Simulation summary

| formula | symmetry | system | theory | remark | result |
|---|---|---|---|---|---|
| bare C54-phase TiSi2(001) | - | O atom (bonded to H and C, and to Ti of the surface) of intact adsorbed acetylacetone (enol), coverage 0.64 per nm² | r2SCAN on r2SCAN+rVV10 geometries | the thin slab distorts; the surface is metastable, as it has a lower form | Bader charge of O (ground state) -1.17 e; Bader charge of O (with the core hole, counting its charge) -0.78 e; adsorbate's gain of Bader electrons with the core hole (which overstates the charge transfer) 0.48 |
| F⁻-induced Si–N bond scission in the SiCN model cluster Si(NH2)3-N(CH3)SiH3 in water | - | 3 further explicit waters, etchant at 1 mol/L, associative path | ωB97M-V/C-PCM//B3LYP-D4 | this method missed its lab check; the change with temperature is unreliable; ωB97M-V's Si-N barriers are far below those from measured etch rates | log10 of the Eyring rate per bond in s⁻¹ (80 °C, 1 mol/L of etchant) -1.6 |
| bare a-InGaZnO4 | - | surface Zn atom (bonded to 3 O, and to N of the adsorbate; 1.5 Å below the adsorbate-free surface's top heavy atom) beside intact adsorbed SiMe3(NMe2), coverage 0.86 per nm² | HSE06 ΔSCF on r2SCAN+rVV10 geometries | its lab check passed, but had no case like this; one small patch, and a learned potential made the glass | core-level Zn 2p3/2 binding-energy shift (relative to the substrate's own line) 0.18 eV |
| a-InGaZnO (In:Ga:Zn = 5:1:6) | - | Ga atom (bonded to 5 O; 3.78 Å from the defect) at an O vacancy (charge 0; the missing O was bonded to 3 In and 1 Zn; nearest metals In at 1.5 Å, Zn at 1.8 Å, In at 2.3 Å, In at 2.9 Å and Zn at 3.3 Å) | LAK on r2SCAN geometries | such values missed their lab check; a learned potential made the glass | quadrupole coupling C_Q of ⁷¹Ga -5.2 MHz |
| bare Mo(110) surface | - | reaction [C5H7O2]* + Mo(cht)(CO)3 → [C5H7O2]Mo(cht)(CO)2* + CO (Mo(cht)(CO)3 = tricarbonyl(cycloheptatriene)molybdenum) at a full inhibitor layer of acetylacetone (enol) (bound by Hacac → C5H7O2* + ½ H2; 3.3 per nm²), 1.54 nm² cell, gas at 10 Pa | transition-state theory on rev-vdW-DF2//r2SCAN+rVV10 | not checked against measurements; an unconfirmed saddle; with estimated vibrations | log10 of the net rate per site in s⁻¹, ignoring competing reactions (150 °C) -23.5; log10 of the net rate per site in s⁻¹, ignoring competing reactions (250 °C) -19.8; log10 of the net rate per site in s⁻¹, ignoring competing reactions (350 °C) -17.3 |
| amorphous SiO2 surface bearing 4.1 OH groups per nm² | - | tetrakis(dimethylamido)zirconium adsorbed, 1.45 nm² cell, gas at 10 Pa | transition-state theory on ωB97M-V//r2SCAN+rVV10 | not checked against measurements; one patch of a glass that a learned potential made; the slab has a lower form | log10 of the equilibrium fractional coverage by the intact molecule, ignoring reactions (250 °C) -5.5 |
| monoclinic ZrO2 | P21/c | interstitial H, net spin 0 μB at charge +1 and 1 μB at charge 0 | hybrid DFT (HSE06) | one charge is never the lowest (negative U); such energies were too low in their lab check | vertical photoionization energy (electron release from charge 0) 1.11 eV |
| monoclinic HfO2 | P21/c | Ta_i, charge 0, spin 1/2, about C1 symmetry, nucleus: Hf with 7 O at 2.02 to 2.23 Å, 3.35 Å from the atom with the most spin | r2SCAN on HSE06 geometries | - | net spin on the atom (in its Voronoi cell) 0.001 electrons |